Calculated properties

At the r2SCAN meta-GGA level, the (S_C + H_i) complex in cubic diamond (carbon) (overall spin moment 0 μB when the defect charge is +1, 1 μB when it is 0) (remark: such values missed their lab check) shows a free-to-bound emission linewidth at 0 K (hole capture in charge state 0) of 0.43 eV.

According to LAK on r²SCAN geometries, a Ga atom (bonded to 5 O and 1 H; to 5 O without the defect; 1.89 Å from the defect) at interstitial H (charge -1; as H on metal; nearest metals In at 1.8 Å, Ga at 1.9 Å, Ga at 2.7 Å, Ga at 3.2 Å and In at 3.2 Å) in non-crystalline In–Ga–Zn oxide with [In]:[Ga]:[Zn] = 2:1:1 (remark: such values missed their lab check; a learned potential made the glass; the structure isn't a minimum in HSE06; usually not the lowest form at this charge; includes a lasting rearrangement of the glass) has a C_Q (e²qQ/h) of ⁷¹Ga of 6.8 MHz.

According to r2SCAN meta-GGA, Na_i in ordered Ga0.25Al0.75P in P-43m, no. 215 (ordered alloy) has a minimum Na–Ga interatomic distance in charge state +1 of 2.54 angstrom.

According to r²SCAN molecular dynamics, the recoil ejection of Cu from the surface of clean Cu(111) surface after addition of 9.1 O/nm² (surface-normal outward recoil, E_r = 7.825 eV, Cu with 6 Cu-Cu / 2 Cu-O bonds to the surface, 0.75 Å below the topmost atom, lateral cell 0.66 nm², 0 K, one trajectory) (remark: may be off, as the trajectory didn't conserve energy well) has a magnetization integrated over the atomic spheres of the Cu at 10.52 fs of 0.00 Bohr magnetons, a magnetization integrated over the atomic spheres of the Cu at 22.64 fs of 0.00 Bohr magnetons, a magnetization integrated over the atomic spheres of the Cu at 36.05 fs of 0.00 Bohr magnetons, a magnetization integrated over the atomic spheres of the Cu at 48.67 fs of 0.00 Bohr magnetons, a magnetization integrated over the atomic spheres of the Cu at 66.07 fs of 0.00 Bohr magnetons and a magnetization integrated over the atomic spheres of the Cu at 87.07 fs of 0.11 Bohr magnetons.

According to HSE06 on r²SCAN geometries, a Ga atom (bonded to 4 O; 3.71 Å from the defect) (the lower in coupling of 2 such) at interstitial H (charge +1; as a hydroxyl; nearest metals Ga at 2.5 Å, Ga at 2.6 Å, In at 2.8 Å, Ga at 2.8 Å and In at 2.9 Å) in amorphous In-Ga mixed oxide with a molar In-to-Ga ratio of 1:5 (remark: such values missed their lab check; a learned potential made the glass) has a C_Q (e²qQ/h) of ⁷¹Ga of -9.9 MHz.

At the HISS level, interstitial C near the SiO2/4H-SiC interfaces on both polar faces (depth 6.1 Å into 4H-SiC measured from interface 2, the (000-1) C face of 4H-SiC facing SiO2, 1 C and 2 Si bonding partners at charge +2, 4 Si at charge -2) (remark: one site in one model; a lower state of another sort isn't counted; the defect moves or rebonds away from this site; its depth differs with its charge; the same calculation in HSE06 missed its lab check) shows an effective correlation energy U (negative for negative-U behavior), charge state -1 of 0.09 eV.

According to DD-r²SCAN, a Zn substitutional on B in zinc-blende boron nitride (net spin 2 μB at charge +1 and 1 μB at charge 0) has a configuration-coordinate difference ΔQ between the q = +1 and q = 0 equilibrium geometries of 0.55 amu^½ Å and a maximum atomic displacement between charge states +1 and 0 of 0.04 angstrom.

At the r2SCAN meta-GGA level, an O atom (bonded to 3 Ga; 3.03 Å from the defect) at an O vacancy with one H 2.3 Å away (charge -1; as H on metal; the missing O was bonded to 1 In and 3 Ga; the metals nearest to the vacant site are Ga at 1.6 Å, Ga at 1.7 Å, Ga at 2.3 Å, In at 2.7 Å and Ga at 3.3 Å) in amorphous In-Ga mixed oxide with a molar In-to-Ga ratio of 1:2 (remark: not checked against measurements; a learned potential made the glass; metals trap two of the electrons, and in HSE06 such forms are almost never as stable as charge +1; without the cell's charged background, about 0.2 eV higher per unit of positive charge; with the core hole its sign may differ) shows a ΔE_B(O 1s, initial state) with respect to the pristine-film O average of 0.44 eV and an initial-state contribution to the O 1s binding energy shift, referenced to the same atom with no defect present of 0.04 eV.

According to rev-vdW-DF2, a single Nb-for-Ta substitution 3.3 Å under the terminating Si plane of TaSi2(10-12) has a Nb z-coordinate relative to the top atoms of the clean slab (positive towards vacuum) of -3.30 angstrom, a shift of Nb from its lattice site of 0.00 angstrom, a d_min(Nb–Si) of 2.60 angstrom, a d_min(Nb–Ta) of 3.22 angstrom, a Bader charge on Nb of 0.79 e and a maximum displacement of the host atoms of 0.01 angstrom.

According to r²SCAN molecular dynamics, the recoil ejection of F from the surface of α-Al2O3(0001) after fluorination, with 15.3 bridging F per nm² (velocity given to the outermost F atom at 50° from the outward normal, random unshadowed azimuth, F-Al bonds to the surface: 2, 1.37 nm² cell, T = 0 K) (remark: not checked against measurements) has an estimated final outward KE of ejected F following a recoil of 13.18 eV of 0.00 eV and an estimated final outward KE of ejected F following a recoil of 17.56 eV of 3.25 eV.

At the r²SCAN on HSE06 geometries level, the (W_Hf + V_O) complex in monoclinic hafnium(IV) oxide in P21/c, no. 14 (charge 0, spin 1, on the O site with 4 Hf at a mean 2.20 Å, about C1 symmetry, nucleus: Hf with 6 O at 2.02 to 2.24 Å, 3.36 Å from the atom with the most spin) (remark: hardly checked against measurements for such a metal; the isotropic part lacks core polarization) shows an isotropic hyperfine coupling constant of ¹⁷⁷Hf of -10.1 MHz and a ¹⁷⁷Hf anisotropic hyperfine parameter b (A∥ = a + 2b) of -0.51 MHz.

At the r2SCAN meta-GGA level, an O atom (neighbours Ga at 1.81 Å (which has 4 O), Zn at 1.97 Å (5 O), In at 2.12 Å (4 O); 3.86 Å from the defect) at interstitial H (charge -1; as H on metal; nearest metals In at 1.8 Å, In at 2.2 Å, Zn at 2.4 Å, Ga at 3.1 Å and Ga at 3.3 Å) in a-InGaZnO4 (remark: such values missed their lab check; a learned potential made the glass; usually not the lowest form at this charge; includes a lasting rearrangement of the glass) shows a ¹⁷O quadrupolar coupling constant C_Q of 5.44 MHz and a quadrupolar asymmetry parameter η_Q of 0.39.